formula & space group & theory & result \\
\hline
monoclinic ordered Sr$_{0.5}$Ca$_{0.5}$YS$_{2}$ & P2/m & DFT-r2SCAN & mean Bader charge (Sr) 1.41 e; mean Bader charge (Ca) 1.45 e; mean Bader charge (Y) 1.82 e; mean Bader charge (S) -1.62 e \\
triclinic Sr$_2$Cu(HSeO$_3$)$_2$(SeO$_3$)$_2$ & P-1 & r2SCAN shifted to the HSE06 gap & refractive index at long wavelengths 1.75; electronic permittivity 3.07; refractive index at 589 nm 1.78; birefringence at long wavelengths 0.138; birefringence at 589 nm 0.154; Abbe number 42 \\
Cr2BrCl3 & Pm & r2SCAN+U+rVV10 shifted to the HSE06 gap & refractive index at 589 nm (at 20° from a) 1.81; refractive index at 589 nm (at 11° from c) 1.90; refractive index at 589 nm (along b) 1.96 \\
cubic NiRhCuSb & F-43m & DFT-r2SCAN & states at the Fermi level 0.60 per eV per atom \\